First-principles data

BiBaLi in P-6m2 was studied in DFT-r2SCAN, where its volume per atom equals 34.0 Å³ per atom.
Within MACE-MPA-0 (machine-learned potential), Al5CoY in P4/mmm is found to have a volume per atom of 17.2 Å³ per atom.
AlWS4 in Cmmm was studied in AM05, where its volume per atom equals 18.8 Å³ per atom.
ZnInScSe3 in Cmcm was studied in r²SCAN+rVV10, where its volume per atom equals 24.1 Å³ per atom.
WTe2 in P-6m2 was studied in r²SCAN+rVV10, where its volume per atom equals 26.5 Å³ per atom.
Within DFT-r2SCAN, ordered Mg0.2Hg0.2Zn0.6Se in R3m is found to have a volume per atom of 24.7 Å³ per atom.
Within DFT-PBEsol, Ga7PAs6 in I-4m2 is found to have a volume per atom of 22.3 Å³ per atom.
Cu3PtHg2 in P-3m1 was studied in r²SCAN+SOC, where its volume per atom equals 15.0 Å³ per atom.
Within optB88-vdW, RhY2Mg in P4/mmm is found to have a volume per atom of 23.7 Å³ per atom.
BiAu4Sr4Sb3 in P-43m was studied in r²SCAN+SOC, where its volume per atom equals 29.0 Å³ per atom.
Within rVV10, Sn3Se4Te2 in P-3m1 (uniaxial strain ε = +0.8% along [11-20]) (remark: doubtful: it relaxed to a cell whose proportions differ from the given one's by over 8%) is found to have a volume per atom of 28.7 Å³ per atom.
Mg2AlNbO6 in Fm-3m was studied in DFT-r2SCAN, where its volume per atom equals 10.8 Å³ per atom.
CuAlSiSe4 in I-4 was studied in r²SCAN+D3(BJ)+SOC, where its volume per atom equals 22.2 Å³ per atom.
Within DFT-HSE06, WMo2 in Fmmm is found to have a volume per atom of 15.5 Å³ per atom.
Sc2S2Te in Immm was studied in DFT-r2SCAN, where its volume per atom equals 25.2 Å³ per atom.
Within DFT-PBEsol, Ti5VNiPd in Pmm2 (+1.5% biaxial strain in the (100) plane) is found to have a volume per atom of 14.9 Å³ per atom.